Calculated properties

DFT-r2SCAN gives antisite Ca on the Si sublattice in CaSi2 (No. 166) (Si 6c site with nearest-neighbor Si at 2.43 Å) a relaxation volume V_rel calculated with a supercell of 192 lattice sites of 21.3 Å^3, a shortest defect–Si distance of 2.80 Å, a displacement of the Ca defect atom from its site center of 0.36 Å and a Bader charge of the Ca defect atom of 1.17 e.